Simulation summary

DD-r2SCAN gives a vacant tellurium site in zinc-blende ZnTe (lowest-energy configuration for each charge state) (remark: not checked against measurements) an isotropic principal value of the elastic dipole (positive if it expands the crystal) (charge +2, Fermi level at the valence band top) of 9.6 eV.
DD-r2SCAN gives iridium replacing indium in zinc-blende InP (space group #216) (lowest-energy configuration for each charge state) (remark: the spin is unsure) an isotropic principal value of the elastic dipole (positive if it expands the crystal) (charge -1, Fermi level at the valence band top) of -6.7 eV.
DFT-HSE06 predicts that zirconium replacing gallium in 3C-GaP (lowest-energy configuration for each charge state) (remark: not checked against measurements) has an isotropic principal value of the elastic dipole (positive if it expands the crystal) (charge -1, Fermi level at the valence band top) of 6.7 eV.
DD-r2SCAN predicts that tin replacing cadmium in zinc-blende CdTe (lowest-energy configuration for each charge state) (remark: not checked against measurements) has an isotropic principal value of the elastic dipole (positive if it expands the crystal) (charge 0) of 5.3 eV.
DFT-PBEsol predicts that Rh on Fe's site in bcc Fe (space group Im-3m) (remark: the same calculation in RPBE missed its lab check) has an isotropic principal value of the elastic dipole (positive if it expands the crystal) of 7.6 eV.
DD-r2SCAN predicts that an interstitial indium atom in B3 AlAs (ground-state configuration along the migration path) (remark: a rival form or path lies close; not checked against measurements) has an isotropic principal value of the elastic dipole (positive if it expands the crystal) (charge +1, Fermi level at the valence band top) of 11.9 eV.
DD-r2SCAN gives phosphorus replacing selenium in zinc-blende ZnSe (lowest-energy configuration for each charge state) (remark: not checked against measurements) an isotropic principal value of the elastic dipole (positive if it expands the crystal) (charge -1, Fermi level at the valence band top) of -2.1 eV.
DFT-r2SCAN predicts that tellurium replacing antimony in cubic GaSb (lowest-energy configuration for each charge state) (remark: not checked against measurements) has an isotropic principal value of the elastic dipole (positive if it expands the crystal) (charge +1, Fermi level at the valence band top) of 2.2 eV.
DFT-HSE06 gives a substitutional selenium impurity in diamond-cubic Ge (space group #227) (lowest-energy configuration for each charge state) an isotropic principal value of the elastic dipole (positive if it expands the crystal) (charge +2, Fermi level at the valence band top) of 4.3 eV.
DFT-r2SCAN gives interstitial Mg in zinc-blende ZnS (space group F-43m) (in the lowest form on its migration path) (remark: a rival form or path lies close; not checked against measurements) an isotropic principal value of the elastic dipole (positive if it expands the crystal) (charge +2, Fermi level at the valence band top) of 13.0 eV.